DFT results

Within PBEsol on HSE06 geometries, the Ga_Al–C_Al center in α-Al₂O₃ in No. 167 (charge 0, spin 1/2, about C1 symmetry, nucleus: O with 1 C at 1.38 Å, 2 Al at 1.95 to 2.15 Å and 1 Ga at 2.23 Å, 1.38 Å from the atom with the most spin) (remark: this charge is never the stable one) is found to have an a_iso(¹⁷O) of -11.4 MHz, a ¹⁷O dipolar hyperfine coupling T (A∥ = a_iso + 2T) of -13.1 MHz, a ¹⁷O quadrupolar coupling constant CQ of -8.48 MHz and a ∫(ρ↑ − ρ↓) dV over the atom's Voronoi cell of 0.074 electrons. The point defect Co_Zr in monoclinic ZrO₂ (charge -1, spin 2, about C1 symmetry, nucleus: O with 3 Zr at 2.12 to 2.25 Å and 1 Co at 2.30 Å, 2.3 Å from the atom with the most spin) was studied in DD-PBE0 on HSE06 geometries, where its a_iso(¹⁷O) equals -7.31 MHz, its ¹⁷O dipolar hyperfine coupling T (A∥ = a_iso + 2T) equals -2.54 MHz, its ¹⁷O quadrupolar coupling constant CQ equals -1.05 MHz and its ∫(ρ↑ − ρ↓) dV over the atom's Voronoi cell equals 0.051 electrons. Within DD-PBE0 on HSE06 geometries, the Hᵢ–S_O center in monoclinic HfO₂ in No. 14 (charge 0, spin 1/2, on the O site with 3 Hf at a mean 2.08 Å, about C1 symmetry, nucleus: O with 3 Hf at 2.05 to 2.11 Å and 1 H at 2.31 Å, 2.31 Å from the atom with the most spin) (remark: this charge is never the stable one) is found to have an a_iso(¹⁷O) of -5.00 MHz, a ¹⁷O dipolar hyperfine coupling T (A∥ = a_iso + 2T) of -2.88 MHz, a ¹⁷O quadrupolar coupling constant CQ of -0.87 MHz and a ∫(ρ↑ − ρ↓) dV over the atom's Voronoi cell of 0.019 electrons. The La_Zr–La_Hf center in ordered Hf₀.₅Zr₀.₅O₂ in No. 7 (polar orthorhombic phase, Hf and Zr in alternate (001) planes, charge -1, spin 1/2, about C1 symmetry, nucleus: O with 1 Hf at 1.99 Å, 1 Zr at 2.15 Å, 1 O at 2.26 Å and 1 La at 2.57 Å, 2.26 Å from the atom with the most spin) was studied in r²SCAN on HSE06 geometries (remark: this charge is never the stable one; the defect's images may have set the spin's place; in a test radical the isotropic part was over 25% off the all-electron value), where its a_iso(¹⁷O) equals -63.7 MHz and its ¹⁷O dipolar hyperfine coupling T (A∥ = a_iso + 2T) equals -62.8 MHz. Within PBEsol on HSE06 geometries, the V_O–V_O center in tetragonal GeO₂ (charge +1, spin 1/2, about C2h symmetry, nucleus: O with 3 Ge at 1.86 to 1.97 Å, 1.97 Å from the atom with the most spin, mean of 4 alike) is found to have an a_iso(¹⁷O) of -48.6 MHz, a ¹⁷O dipolar hyperfine coupling T (A∥ = a_iso + 2T) of -6.93 MHz, a ¹⁷O quadrupolar coupling constant CQ of 7.13 MHz and a ∫(ρ↑ − ρ↓) dV over the atom's Voronoi cell of 0.046 electrons. Within r²SCAN on HSE06 geometries, the point defect Ni_Hf in zircon-type HfSiO₄ (charge 0, spin 1, about C1 symmetry, nucleus: O with 1 Si at 1.63 Å, 1 Hf at 2.06 Å and 1 Ni at 2.14 Å, 2.14 Å from the atom with the most spin) (remark: in a test radical the isotropic part was over 25% off the all-electron value) is found to have an a_iso(¹⁷O) of -18.3 MHz and a ¹⁷O dipolar hyperfine coupling T (A∥ = a_iso + 2T) of -4.40 MHz. Within hybrid DFT (HSE06), the Mg_Ga–Al_Ga center in monoclinic Ga₂O₃ (charge 0, spin 1/2, on the Ga site with 6 O at a mean 2.00 Å and the Ga site with 6 O at a mean 2.00 Å, about C1 symmetry, nucleus: O with 2 Ga at 1.86 Å and 1 Al at 1.88 Å, 2.65 Å from the atom with the most spin) is found to have an a_iso(¹⁷O) of -9.08 MHz, a ¹⁷O dipolar hyperfine coupling T (A∥ = a_iso + 2T) of -8.80 MHz, a ¹⁷O quadrupolar coupling constant CQ of 5.88 MHz, an EFG asymmetry parameter η of 0.12, a ∫(ρ↑ − ρ↓) dV over the atom's Voronoi cell of 0.048 electrons and a spin-up minus spin-down s occupation in the atom's PAW sphere of 0.002 electrons. The Sc_Mg–Sc_Mg center in rock salt MgO (charge 0, spin 1, about D2h symmetry, nucleus: O with 6 Mg at 2.08 to 2.11 Å, 4.7 Å from the atom with the most spin, mean of 2 alike) was studied in DD-PBE0 on HSE06 geometries, where its a_iso(¹⁷O) equals -0.91 MHz, its ¹⁷O dipolar hyperfine coupling T (A∥ = a_iso + 2T) equals -0.14 MHz, its ¹⁷O quadrupolar coupling constant CQ equals 0.58 MHz and its ∫(ρ↑ − ρ↓) dV over the atom's Voronoi cell equals 0.001 electrons.